[DFT-LDA] Rb2K2OBr2 [I4/mmm], (100)-oriented surface, 10.3 Å film: ionization energy = 2.5 eV